First-principles data

amorphous Si88Zr12 oxynitride with 72% N / r2SCAN+rVV10 (remark: a learned potential made the glass) / mean Born effective charge (BEC) on nitrogen atoms -2.46 e / mean Born effective charge (BEC) on oxygen atoms -2.09 e / mean Born effective charge (BEC) on silicon atoms 3.32 e / mean Born effective charge (BEC) on zirconium atoms 4.52 e
glassy Hf0.49Si0.26La0.25O1.88 / r2SCAN+rVV10 (remark: a learned potential made the glass) / mean Born effective charge (BEC) on hafnium atoms 4.80 e / mean Born effective charge (BEC) on lanthanum atoms 4.18 e / mean Born effective charge (BEC) on oxygen atoms -2.27 e / mean Born effective charge (BEC) on silicon atoms 3.40 e
glassy silicon-carbon-hydrogen (22 at.% Si, 46 at.% C and 32 at.% H, mass density 2.333 g cm⁻³) / r2SCAN+rVV10 (remark: a learned potential made the glass) / mean Born effective charge (BEC) on carbon atoms -1.13 e / mean Born effective charge (BEC) on hydrogen atoms -0.04 e / mean Born effective charge (BEC) on silicon atoms 2.40 e
glassy hafnium lanthanum oxynitride (La/(Hf+La) = 0.07, N/(N+O) = 0.35) / r2SCAN+rVV10 (remark: a learned potential made the glass) / mean Born effective charge (BEC) on hafnium atoms 4.87 e / mean Born effective charge (BEC) on lanthanum atoms 4.41 e / mean Born effective charge (BEC) on nitrogen atoms -3.27 e / mean Born effective charge (BEC) on oxygen atoms -2.69 e
glassy silicon magnesium oxynitride (Mg/(Si+Mg) = 0.37, N/(N+O) = 0.3) / r2SCAN+rVV10 (remark: a learned potential made the glass) / mean Born effective charge (BEC) on magnesium atoms 2.07 e / mean Born effective charge (BEC) on nitrogen atoms -2.15 e / mean Born effective charge (BEC) on oxygen atoms -1.82 e / mean Born effective charge (BEC) on silicon atoms 3.08 e
glassy Hf0.76Ta0.17Zr0.07O2.08 / r2SCAN+rVV10 (remark: a learned potential made the glass) / mean Born effective charge (BEC) on hafnium atoms 5.10 e / mean Born effective charge (BEC) on oxygen atoms -2.51 e / mean Born effective charge (BEC) on tantalum atoms 5.88 e / mean Born effective charge (BEC) on zirconium atoms 5.07 e
amorphous Hf76Ti13La11 oxide / r2SCAN+rVV10 (remark: a learned potential made the glass) / mean Born effective charge (BEC) on hafnium atoms 5.02 e / mean Born effective charge (BEC) on lanthanum atoms 4.38 e / mean Born effective charge (BEC) on oxygen atoms -2.53 e / mean Born effective charge (BEC) on titanium atoms 4.72 e
amorphous Zr43Ti38Nb19 oxide / r2SCAN+rVV10 (remark: a learned potential made the glass) / mean Born effective charge (BEC) on niobium atoms 6.05 e / mean Born effective charge (BEC) on oxygen atoms -2.61 e / mean Born effective charge (BEC) on titanium atoms 5.06 e / mean Born effective charge (BEC) on zirconium atoms 5.52 e